Computed values

Mo3S8Ta (Pmm2), neutral S vacancy (site 1 of 4), 24-atom cell by r2SCAN+D3(BJ) -> DOS near EF (about ±0.4 eV) 0.288 states/eV per atom